Simulation summary

We ran r2SCAN with spin–orbit coupling on Na₂TlAgCl₆ in R3, rhombohedral and found that its r2SCAN gap with the coupling is 1.15 eV. When LiGa(CO$_{3}$)$_{2}$ in R-3, rhombohedral is calculated with hybrid DFT (HSE06), the theoretical least direct gap is 6.68 eV and the theoretical band gap with spin-orbit coupling is 5.87 eV. We ran DFT (r2SCAN) on Pd$_{6}$Pt$_{2}$Sn in C2/m, monoclinic and found that its colour CIELAB (L*) is 85, its colour CIELAB (a*) is 1, its colour CIELAB (b*) is 5 and its colour CIELAB (C*) is 5. We ran DFT (r2SCAN) on La$_{2}$Pd$_{5}$Pt in Pbam, orthorhombic and found that its reflectance (450 nm) is 51 %, its reflectance (550 nm) is 52 %, its reflectance (633 nm) is 50 % and its reflectance (650 nm) is 49 %. We ran r2SCAN+U on Na2CoHfF8 in Cmmm and found that its sizes of spin moments (with spin-orbit coupling, Co) is 2.55 μB and its net spin moment (with spin-orbit coupling) is 3.00 μB per formula unit. When double perovskite Ba$_{2}$EuNbO$_{6}$ in Fm-3m, cubic is calculated with DFT (r2SCAN), the quadrupole coupling size (Nb) is 4.25 MHz, the highest NQR line (Nb) is 0.708 MHz, the field gradient Vzz (O) is -1.31 ×10²¹ V/m², the field gradient's asymmetry (O) is 0.23, the quadrupole coupling size (O) is 0.812 MHz and the highest NQR line (O) is 0.241 MHz. When Ni3Cu2Zn4 in C2/m is calculated with DFT (r2SCAN), the elastic constant (C44) is 84.1 GPa, the elastic constant (C55) is 44.9 GPa, the elastic constant (C66) is 97.0 GPa, the elastic constant (C15) is 45.2 GPa, the elastic constant (C25) is -13.9 GPa and the elastic constant (C35) is -30.6 GPa. We ran DFT (r2SCAN) on Ag$_{5}$SbS$_{6}$ in C2/m, monoclinic and found that its wavelength (dip in reflectance) is 550 nm and its reflectance (dip in reflectance) is 20 %. When TlCeAlS4 in P21/m is calculated with r2SCAN+rVV10, the nearest neighbours (Al–S) is 2.21 Å, the nearest neighbours (Ce–S) is 2.74 Å and the nearest neighbours (Tl–S) is 3.08 Å. When MgCo$_{6}$AsP$_{3}$ in Amm2, orthorhombic is calculated with DFT (r2SCAN), the plasma frequency is 2.30 eV, the rms Fermi velocity is 2.41 ×10⁵ m/s, the resistivity times mean free path is 25.2 ×10⁻¹⁶ Ω m², the lowest plasma frequency is 1.96 eV, the highest plasma frequency is 2.75 eV and the resistivity times mean free path along best axis is 17.0 ×10⁻¹⁶ Ω m². When VFe$_{2}$Ni$_{6}$ in C2/m, monoclinic is calculated with DFT (r2SCAN), the mean Bader charge (V) is 1.04 e, the mean Bader charge (Fe) is 0.28 e and the mean Bader charge (Ni) is -0.27 e. When Tb$_{2}$Co$_{2}$I in P6$_{3}$/mmc, hexagonal is calculated with DFT (r2SCAN), the resistivity times mean free path along worst axis is 97.6 ×10⁻¹⁶ Ω m² and the spin polarisation of current is 20 %. When SrTiGeO$_{5}$ in C2/c, monoclinic is calculated with r2SCAN with spin–orbit coupling, the r2SCAN gap with the coupling is 3.25 eV. When MgTi$_{5}$In$_{2}$ in Amm2, orthorhombic is calculated with DFT (r2SCAN), the net magnetic moment is 0.82 μB/atom. When Na6RaO4 in P42/nmc is calculated with DFT (r2SCAN), the nearest neighbours (Na–O) is 2.31 Å and the nearest neighbours (Ra–O) is 2.59 Å. When Ta$_{3}$W$_{2}$Cr in Cmmm, orthorhombic is calculated with DFT (r2SCAN), the volume is 16.3 Å³/atom. We ran r2SCAN with spin–orbit coupling on Li$_{2}$BiSbTe$_{4}$ in P2/m, monoclinic and found that its valence spin splitting is 0.00 meV, its valence spin splitting coefficient α is 0.00 eV Å, its conduction spin splitting is 0.00 meV and its conduction spin splitting coefficient α is 0.00 eV Å. We ran r2SCAN+rVV10 on C in P6/mmm and found that its electrons per atom (filled shells, C 2p) is 2.9 and its band centre from the Fermi level (filled shells, C 2p) is -7.14 eV. We ran DFT (r2SCAN) on TiGaAl in I4$_{1}$/amd, tetragonal and found that its states at the Fermi level is 0.33 per eV per atom. We ran DFT (r2SCAN) on PaAs2 in P4/nmm and found that its mean Bader basin volume (Pa) is 19.9 Å³ and its mean Bader basin volume (As) is 22.8 Å³. When Mg2AgZn in P4/mmm is calculated with DFT (r2SCAN), the states at the Fermi level is 0.26 per eV per atom. When Fe$_{2}$RuRh$_{5}$ in Pbam, orthorhombic is calculated with DFT (r2SCAN), the largest spin moment within a sphere is 3.29 μB and the best other order less best altermagnet is -13 meV per magnetic atom. When HfZr$_{5}$Al$_{2}$ in Pbam, orthorhombic is calculated with DFT (r2SCAN), the bulk modulus is 104 GPa. We ran DFT (r2SCAN) on Ca$_{2}$Au$_{3}$ZnGe$_{4}$ in P-4m2, tetragonal and found that its plasma frequency is 4.71 eV, its rms Fermi velocity is 7.43 ×10⁵ m/s, its resistivity times mean free path is 17.2 ×10⁻¹⁶ Ω m², its lowest plasma frequency is 3.82 eV, its highest plasma frequency is 5.10 eV and its resistivity times mean free path along best axis is 15.0 ×10⁻¹⁶ Ω m². We ran r2SCAN+rVV10 on C15H13MnNO5 in P-1 and found that its nearest neighbours (H–C) is 1.08 Å, its nearest neighbours (C–O) is 1.26 Å, its nearest neighbours (N–O) is 1.32 Å, its nearest neighbours (C–C) is 1.38 Å and its nearest neighbours (Mn–O) is 2.09 Å. When Pb$_{5}$Te$_{4}$Se in I4/mmm, tetragonal is calculated with r2SCAN+rVV10, the mean Bader charge (Pb) is 0.80 e, the mean Bader charge (Te) is -0.76 e and the mean Bader charge (Se) is -0.96 e. We ran DFT (r2SCAN) on AgBiZnF$_{6}$ in P-31c, trigonal and found that its electrons per atom (filled shells, Zn 3d) is 10, its band centre from the valence band top (filled shells, Zn 3d) is -4.41 eV, its electrons per atom (filled shells, F 2p) is 5.7 and its band centre from the valence band top (filled shells, F 2p) is -4.02 eV. When Ta$_{2}$TeSe$_{2}$ in P2$_{1}$/m, monoclinic is calculated with DFT (r2SCAN), the electrons per atom (filled shells, Ta 5d) is 4.1, the band centre from the Fermi level (filled shells, Ta 5d) is -2.88 eV, the electrons per atom (filled shells, Te 5s) is 1.7, the band centre from the Fermi level (filled shells, Te 5s) is -12.24 eV, the electrons per atom (filled shells, Te 5p) is 4.3 and the band centre from the Fermi level (filled shells, Te 5p) is -3.92 eV. We ran DFT (r2SCAN) on Sr$_{2}$Mg$_{12}$Ag$_{5}$ in R-3m, rhombohedral and found that its interband ε2 (3 eV) is 6.0 and its interband ε2 (5 eV) is 1.9. When CsLiPuBr5 in C2/c is calculated with r2SCAN+rVV10, the nearest neighbours (Li–Br) is 2.51 Å, the nearest neighbours (Pu–Br) is 2.86 Å and the nearest neighbours (Cs–Br) is 3.49 Å. We ran DFT (r2SCAN) on the 193Ir Mössbauer spectrum of CrNi$_{2}$Ir in I-4m2, tetragonal and found that its isomer shift against Ir metal (Ir) is 1.27 mm/s. We ran r2SCAN+rVV10 on Rb$_{2}$NpI$_{4}$Cl$_{2}$ in C2/m, monoclinic and found that its net magnetic moment is 0.00 μB/atom.